{"compound": "the gas-phase dissociative electron attachment e⁻ + WHCl4 → WHCl3 + Cl⁻", "method": "r2SCAN-D4//ωB97X-D3(BJ)", "remark": "not checked against measurements", "thermodynamic energy threshold E_thr at 0 K [eV]": -0.49}
{"compound": "dissociative attachment process e + WCl2 → Cl⁻ + WCl in the gas phase", "method": "ωB97M-V//ωB97X-D3(BJ)", "remark": "not checked against measurements; a ground state's spin is unsure", "thermodynamic energy threshold E_thr at 0 K [eV]": 0.97}
{"compound": "the gas-phase ion-pair formation e⁻ + SnFCl2 → SnCl2⁺ + F⁻ + e⁻", "method": "B2GP-PLYP-D3(BJ)//ωB97X-D3(BJ)", "remark": "not checked against measurements", "thermodynamic energy threshold E_thr at 0 K [eV]": 9.39}
{"compound": "gas-phase ion-pair formation e⁻ + Hf(NH2)2(NMe2) → Hf(NH2)2⁺ + NMe2⁻ + e⁻", "method": "ωB97M-V//ωB97X-D3(BJ)", "remark": "not checked against measurements", "thermodynamic energy threshold E_thr at 0 K [eV]": 9.60}
{"compound": "the gas-phase dissociative electron attachment e⁻ + Ni(OMe)2 → Ni(OMe)⁻ + OCH3", "method": "PBE0-D3(BJ)//ωB97X-D3(BJ)", "remark": "not checked against measurements; a ground state's spin is unsure", "thermodynamic energy threshold E_thr at 0 K [eV]": 2.46}
{"compound": "dissociative attachment process e + MoF4Cl2 → Cl⁻ + MoF4Cl in the gas phase", "method": "CCSD(T)//ωB97X-D3(BJ)", "remark": "not checked against measurements; some of this molecule's thresholds have a large triples correction", "thermodynamic energy threshold E_thr at 0 K [eV]": -1.75}
{"compound": "the gas-phase dissociative ionization e⁻ + Ir(O)H2 → Ir(O)H + H⁺ + 2 e⁻", "method": "ωB97M-V//ωB97X-D3(BJ)", "remark": "not checked against measurements", "thermodynamic energy threshold E_thr at 0 K [eV]": 16.41}
{"compound": "gas-phase dissociative electron attachment e⁻ + GaMe(NMe2)2 → GaMe(NMe2)⁻ + NMe2", "method": "PBE0-D3(BJ)//ωB97X-D3(BJ)", "remark": "not checked against measurements", "thermodynamic energy threshold E_thr at 0 K [eV]": 1.86}
{"compound": "gas-phase dissociative ionization e⁻ + WCl5(NHMe) → WCl4(NHMe)⁺ + Cl + 2 e⁻", "method": "B2GP-PLYP-D3(BJ)//ωB97X-D3(BJ)", "remark": "not checked against measurements", "thermodynamic energy threshold E_thr at 0 K [eV]": 10.20}
{"compound": "gas-phase dissociative electron attachment e⁻ + n-C5H12 → CH3CH2CH2CH2CH2 + H⁻", "system": "parent molecule: pentane", "method": "r2SCAN-D4//ωB97X-D3(BJ)", "remark": "not checked against measurements", "thermodynamic energy threshold E_thr at 0 K [eV]": 3.39}
{"compound": "the gas-phase dissociative electron attachment e⁻ + Bi(OMe)3 → Bi(OMe)2⁻ + OCH3", "method": "ωB97M-V//ωB97X-D3(BJ)", "remark": "not checked against measurements", "thermodynamic energy threshold E_thr at 0 K [eV]": 1.17}
{"compound": "gas-phase reaction e + SnH3Br → SnH3 + Br⁺ + 2e", "method": "CCSD(T)//ωB97X-D3(BJ)", "remark": "not checked against measurements", "thermodynamic energy threshold E_thr at 0 K [eV]": 15.05}
{"compound": "gas-phase DEA reaction TiClBr3 + e⁻ → TiBr3⁻ + Cl", "method": "CCSD(T)//ωB97X-D3(BJ)", "remark": "not checked against measurements; a large triples correction", "thermodynamic energy threshold E_thr at 0 K [eV]": 1.82}
{"compound": "gas-phase electron-impact dissociative ionization e + IrOI → IrO⁺ + I + 2e", "method": "B2GP-PLYP-D3(BJ)//ωB97X-D3(BJ)", "remark": "not checked against measurements; a ground state's spin is unsure", "thermodynamic energy threshold E_thr at 0 K [eV]": 12.35}
{"compound": "gas-phase dissociative ionization e⁻ + CNMe → NMe⁺ (rearranged) + C + 2 e⁻", "system": "parent molecule: methyl isocyanide", "method": "B2GP-PLYP-D3(BJ)//ωB97X-D3(BJ)", "remark": "this method's mean absolute error is over its lab check's limit", "thermodynamic energy threshold E_thr at 0 K [eV]": 16.30}
{"compound": "gas-phase ion-pair formation e⁻ + Zr(iPr)(OMe)3 → Zr(OMe)3⁺ + iPr⁻ + e⁻", "method": "B2GP-PLYP-D3(BJ)//ωB97X-D3(BJ)", "remark": "not checked against measurements", "thermodynamic energy threshold E_thr at 0 K [eV]": 8.85}